Computed values

Compound	Space group	Functional	Mixing energy relative to NaCl and KCl in the Fm-3m structure [meV/atom]
NaKCl2	P4/mmm	GGA-PBE	46.84